| compound | space group | case | method | remark | result |
|---|---|---|---|---|---|
| Ge-doped m-ZrO2 (P21/c), 6.25 cat% Ge | - | lattice-matched to the polar phase's (001) plane under 0% biaxial strain, own minimum-energy orientation, cation disorder from a single Zr30Ge2O64 SQS | r²SCAN+rVV10 | not checked against measurements | average low-frequency dielectric constant at constant strain 20.3; clamped static out-of-plane κ for the long axis along the film normal and the 2-fold axis in the film plane 16.9; ε∞ (mean) 4.89; smallest principal component of the clamped static dielectric tensor 16.8; ε2^S (static, ε1^S ≤ ε2^S ≤ ε3^S, principal values) 21.9; largest principal static εr at constant strain 22.2 |
| isolated system of one neutral sodium atom and one neutral nickel atom | - | lowest-lying electronic state obtained | scalar-relativistic r²SCAN | - | energy spacing of the two most stable electronic configurations identified at an interatomic distance of 1.8 Å 0.08 eV; energy spacing of the two most stable electronic configurations identified at an interatomic distance of 2 Å 0.20 eV; energy spacing of the two most stable electronic configurations identified at an interatomic distance of 2.2 Å 0.21 eV |
| fluorine interstitial (F_i) in a-In-Ga-Zn-O with In:Ga:Zn = 1:4:1 | - | site occupied as fluoride at defect charge -1, F lying 2.06 and 2.14 Å from two Zn cations and 2.20 Å from one In, electron chemical potential at the CBM, ½F2 reference state | r²SCAN | a learned potential made the glass; not checked against measurements; one site in one model | defect formation energy, q = -1 -3.27 eV |
| amorphous mixed oxide of indium, gallium and zinc in the atomic proportions 5:1:3 | - | In atom (bonded to 6 O; 3.90 Å from the defect) at interstitial H (charge -1; as H on metal; nearest metals Zn at 1.7 Å, Zn at 1.8 Å, Zn at 1.9 Å, In at 3.3 Å and In at 3.3 Å) | r²SCAN | not checked against measurements; a learned potential made the glass; usually not the lowest form at this charge; without the cell's charged background, about 0.2 eV higher per unit of positive charge; with the core hole its sign may differ | initial-state indium 1s core-electron binding energy minus its mean value in the film without defects -0.03 eV; initial-state In 1s core-level binding energy shift relative to the same atom in the defect-free structure -0.18 eV |
| the gas-phase dissociative electron attachment e⁻ + Hhfac → CF3C(O)CHC(CF2)OH⁻ + F | - | parent molecule: hexafluoroacetylacetone (enol) | PBE0-D3(BJ)//ωB97X-D3(BJ) | not checked against measurements | thermochemical reaction threshold ΔE(0 K) 1.97 eV |
| w-Al0.67Sc0.33N with mutually compensating cation and nitrogen vacancies (2.08% and 2.08% of the respective sublattices) | - | stress-free, one Al31Sc16N47 SQS, homogeneous ferroelectric reversal along the path through the layered-hexagonal nonpolar reference | r²SCAN+rVV10 | not checked against measurements | barrier height for polarization switching 55.3 meV per formula unit; E_reversed − E_initial (dopants fixed in place) -4.1 meV per formula unit |
| beryllium- and hafnium-codoped wurtzite AlN, with 12.5% and 12.5% of cation sites occupied, respectively | - | fully relaxed, single Al36Be6Hf6N48 SQS | r²SCAN+rVV10 | - | CN_eff(N) 3.9; mean bond distance of N to its bonded neighbours 1.898 Å |
| amorphous SiC:H dielectric whose H atomic fraction is 42% (represented by Si40C44H60) | - | one Cl2 molecule, static, min.-energy site, 1 cell, d(center–nearest atom) = 2.17 Å in pristine glass, min. contact d(Cl···H) = 1.90 Å | r²SCAN+rVV10 | the glass is a bond-switching model; for the intact gas, which may also react with the glass | net Bader charge on the molecule -0.24 e; bond distance within the molecule 2.096 Å; maximum atomic displacement of the glass 0.68 Å; ΔE_strain of the amorphous host 0.23 eV |
| amorphous InGaZnO4 of low density (4.75 g/cm³) | - | O atom (bonded to 1 In, 1 Ga and 2 Zn; 2.70 Å from the defect) at an O vacancy (charge 0; the missing O was bonded to 1 In, 1 Ga and 2 Zn; nearest metals Zn at 2.1 Å, Ga at 2.2 Å, In at 2.3 Å, Zn at 2.4 Å and Zn at 3.0 Å) | r²SCAN | such values missed their lab check; a learned potential made the glass | ¹⁷O quadrupolar coupling constant C_Q 2.15 MHz; electric field gradient asymmetry parameter 0.44 |
| GeCl4 adsorbed on α-cristobalite SiO2(101) with 2.4 OSiMe3 and 2.4 OH per nm² | - | coverage 0.61 per nm², intact | RPBE-D3//r²SCAN+rVV10 | not checked against measurements; distant slab atoms move, so it may depend on the cell's size; one of several forms of this termination | adsorption energy, defined as E(adsorbate/surface) − E(surface) − E(free adsorbate) -0.39 eV |
| polar orthorhombic HfO2 | Pca2_1 | Ti_Hf–Vac_Hf pair, minimum-energy geometry along the jump path | HSE06 | a rival form or path lies close; not checked against measurements | algebraically smallest eigenvalue of Pij, the elastic dipole tensor, in the -4 charge state with EF at the valence-band edge (positive if the crystal expands) 5.4 eV; second-largest principal value of the elastic dipole tensor Pij at q = -4 with the Fermi level at the valence band edge (positive sign for expansion) 12.2 eV; maximum eigenvalue of the elastic dipole tensor Pij for q = -4 and EF = E_VBM (positive = expansive) 17.0 eV |
| the gas-phase ion-pair formation e⁻ + NbH2 → NbH⁺ + H⁻ + e⁻ | - | - | B2GP-PLYP-D3(BJ)//ωB97X-D3(BJ) | not checked against measurements | thermochemical reaction threshold ΔE(0 K) 9.12 eV |
| [IrCl(H2O)5]2+ cation in aqueous media | - | singlet octahedral complex | B3LYP-D4/C-PCM with no outer waters | a structure keeps a stray imaginary mode | bond distance R(Ir–Cl) 2.335 Å; shortest Ir–O(aqua) bond length 2.063 Å; longest Ir–O(H2O) bond 2.108 Å |
| gas-phase reaction Ge(NiPr2)4 → Ge(NiPr2)3 + NiPr2 | - | - | a collision-limit estimate on ωB97M-V//PBE0-D3(BJ) | not checked against measurements | upper-bound log10 k(p→∞) at 200 °C, with k in s⁻¹ -3.7; upper-bound log10 k(p→∞) at 300 °C, with k in s⁻¹ 0.7; upper-bound log10 k(p→∞) at 400 °C, with k in s⁻¹ 3.7 |
| amorphous-phase TiO2 | - | reaction Ti-O + NH3 → Ti-NH2 + H-O of one molecule with one Ti-O bond, transition structure for attack on a 1.92 Å bond picked for a low-energy TS, target Ti 5-fold coordinated by O, leaving O 3-fold by Ti at 105° and 114° to the bond | r²SCAN+rVV10 | a learned potential made the glass; other bonds change too; the attacked bond doesn't fully break | magnitude of the imaginary frequency with all other glass atoms fixed 464 cm-1; internuclear distance r between the attacked titanium and the leaving oxygen 2.07 Å; Ti–N distance (attacked atom to the molecule's N) 2.39 Å; separation between the incoming molecule's N and the transferred H 1.55 Å; O···H distance (leaving atom to transferred atom) 1.04 Å |
| single Ir adatom on Ir(111) with 25% of the surface-layer atoms replaced by Pt | - | - | transition-state theory on PBEsol with r²SCAN+rVV10's prefactor | not checked against measurements; the added element's arrangement is assumed | single-path hopping rate in the most favourable direction at 25 °C 0.00075 s⁻¹; single-path hopping rate in the most favourable direction at 100 °C 1.0 s⁻¹; single-path hopping rate in the most favourable direction at 250 °C 3700 s⁻¹; single-path hopping rate in the most favourable direction at 400 °C 340000 s⁻¹ |
| defect-free O site near the all-amorphous interface of HfO2 on InGa3Zn2O8 | - | 2.0 Å into the amorphous HfO2 from interface 1, total charge +1, reaction: O-H → H on another O, sought towards the channel's middle | r²SCAN | one path at one site in one model; the reactants have a lower arrangement; the products have a lower arrangement; only H's modes are counted; not checked against measurements | vibrational zero-point term in the forward activation barrier for ¹H -0.131 eV; ZPE correction to Ea,fwd with D in place of H -0.093 eV; zero-point correction to the reverse barrier with hydrogen -0.141 eV; ΔZPE‡_rev (D) -0.100 eV; zero-point energy correction to the reaction energy, with hydrogen 0.009 eV; zero-point vibrational energy (ZPVE) correction to the energy of reaction, deuterium case 0.007 eV |
| isolated system of one neutral magnesium atom and one neutral lead atom | - | lowest state identified, spin-unrestricted SCF | scalar-relativistic r²SCAN | - | excess of α over β electrons at an interatomic distance of 0.25 Å 0.00; excess of α over β electrons at an interatomic distance of 0.3 Å 0.00; excess of α over β electrons at an interatomic distance of 0.35 Å 0.00; excess of α over β electrons at an interatomic distance of 0.4 Å 0.00; excess of α over β electrons at an interatomic distance of 0.45 Å 0.00; excess of α over β electrons at an interatomic distance of 0.5 Å 0.00 |
| indium gallium oxide (amorphous, 1 In per 5 Ga) | - | O atom (bonded to 3 Ga at 1.85 to 1.87 Å), pristine, quenched model 2 | LAK on r²SCAN geometries | such values missed their lab check; a learned potential made the glass | ¹⁷O quadrupolar coupling constant C_Q 4.66 MHz |
| clean Co(0001) | - | Si atom (bonded to 2 N and 2 C) of intact adsorbed SiMe2(NMe2)2, coverage = 1.19/nm2 | PBEsol ΔSCF on r²SCAN+rVV10 geometries | not checked against measurements; the hole is probably overscreened in this small cell | core-level Si 2p3/2 binding-energy shift (relative to Si bonded to 2 N and 2 C in gaseous SiMe2(NMe2)2, after adding the adsorbate-free surface's work function) 0.89 eV |
| (2×2)-O_hcp/Ru(0001) at θ_O = 0.25 | - | surface Ru atom (bonded to O and 9 Ru, and to 2 C of the adsorbate; 1.0 Å below the adsorbate-free surface's top heavy atom) beside intact adsorbed 3-hexyne, coverage = 0.99/nm2 | r²SCAN on r²SCAN+rVV10 geometries | - | ground-state q_Bader(Ru) 0.35 e; final-state Bader charge of Ru, including the core-hole charge 0.03 e |
| RuI3 | Pmmn | - | optB88-vdW//rev-vdW-DF2 | not checked against measurements | formation energy (from solid Ru and I₂ gas) -0.42 eV/atom |
| gaseous AlMe3(AsH3)⁺ | - | doublet, cation of: (arsine)trimethylaluminium | ωB97X-D3(BJ) | - | energy of zero-point vibrations 3.545 eV |
| Si(CH3)2(N(C(CH3)(NCH3))(CH3))* on Cu(111) | - | - | RPBE//rev-vdW-DF2 | the same calculation in rev-vdW-DF2 missed its lab check | formation energy relative to CH4(g), NH3(g), SiH4(g) and H2(g) 6.53 eV |
| aqueous cleavage of the Si-P bond of SiH2(OH)-PH2 (a cluster model of phosphorus-doped silicon) by OH⁻ | - | 3 extra explicit H2O, [etchant] = 1 M, associative pathway | PBE0-D3(BJ)/SMD//B3LYP-D4 | this method missed its lab check; the change with temperature is unreliable | log10 of the reaction rate per bond in 1/s from the Eyring equation at 80 °C with 1 M etchant 4.1 |
| [Al(OH)4]- in aqueous media | - | tetrahedral geometry, singlet state | ωB97M-V/SMD//B3LYP-D4 with no outer waters | - | lowest Al–hydroxide bond order (Wiberg) 0.59; largest Wiberg index between aluminum and any coordinated OH⁻ 0.60 |
| the gas-phase dissociative ionization e⁻ + AlH2(NiPr2) → AlH(NiPr2) + H⁺ + 2 e⁻ | - | - | r²SCAN-D4//ωB97X-D3(BJ) | not checked against measurements | thermochemical reaction threshold ΔE(0 K) 17.05 eV |
| lithium- and silicon-codoped wurtzite AlN, with 12.5% and 25% of cation sites occupied, respectively | - | cell and ions relaxed to zero stress, one Al30Si12Li6N48 SQS cell, single ferroelectric domain | r²SCAN+rVV10 | - | piezoelectric tensor component e33 at fixed internal coordinates -0.42 C m⁻²; e33 (internal-strain contribution) 1.90 C m⁻²; clamped-ion elastic stiffness C33 494 GPa |
| otherwise H-covered Ge(110) | - | band of the Ge-H stretch of GeH bonded to three Ge (2 modes per cell) at the reacting site after the step GeH4(g) → GeH3* + H* (at two bonded surface atoms (bare Ge and bare Ge)), 1.4 nm² cell | rev-vdW-DF2 | the product may have lower forms | harmonic freq. (intensity-weighted avg.) 1950 cm-1 |
| gaseous SnCl2 | - | name: tin dichloride | ωB97M-V//ωB97X-D3(BJ) | - | Sn 5p character of the excess-electron orbital in the relaxed anion 87 %; Cl 3p character of the excess-electron orbital in the relaxed anion 10 %; RMS radius of the excess-electron orbital in the relaxed anion 2.1 Å |
| gas-phase dissociative ionization e⁻ + SiF2(NHMe) → SiF(NHMe) + F⁺ + 2 e⁻ | - | - | CCSD(T)//ωB97X-D3(BJ) | not checked against measurements | thermochemical reaction threshold ΔE(0 K) 21.80 eV |
| V_N near the Si3N4/GaN interface on the polar faces of GaN | - | 4.0 Å inside the a-Si3N4 layer, measured from interface 2 with the N-face (000-1) of GaN, site bonded to 3 Si atoms | TASK | one site in one model; a metastable level in HSE06; the same calculation in HSE06 missed its lab check | energy of the +2/+1 transition level relative to the valence-band edge of GaN 0.77 eV |